First-principles data

Formula & Space group & Case & Theory & Remark & Mass-weighted displacement ΔQ between the charge states (+5/+4) [amu^½ Å] & Largest displacement of an atom between the charge states (+5/+4) [Å] \\
\hline
monoclinic O2Zr & P2_1/c, #14 & As substituting for O, O sublattice position coordinated by 4 Zr atoms, mean separation 2.21 Å, total spin magnetization 0 μB (charge state +5), 1 μB (charge state +4), metastable state of the +5 defect & r²SCAN & it has rearranged away from the named sites; one charge is never the lowest (negative U); an unsure charge correction & 6.97 & 0.57 \\